Crystal, System, Theory, Remark, ΔE_rxn (separated reactants → adsorbed products) [eV]
bare Ru(0001) surface, "reaction [C2H5O]* + HfCp(NMe2)3 → NMe2* + [C2H5O]Hf(C5H5)(NMe2)2 (HfCp(NMe2)3 = (cyclopentadienyl)tris(dimethylamido)hafnium) at a full inhibitor layer of ethanol (bound by EtOH → C2H5O* + ½ H2; 5.7 per nm²), less one molecule per cell,, 1.57 nm² supercell", optB88-vdW//r2SCAN+rVV10, not checked against measurements, -0.55